DFT results

Within HSE06 with spin-orbit coupling where it matters, at 300 K, Ag2BeSnTe4 (I-4) (carriers: holes) is found to have a density of states effective mass of holes calculated with the HSE06 hybrid functional of 0.53 mₑ.

Within HSE06 with spin-orbit coupling where it matters, at 300 K, Cu2HgSnTe3S (Cm) is found to have a density of states effective mass of holes calculated with the HSE06 hybrid functional of 0.36 mₑ.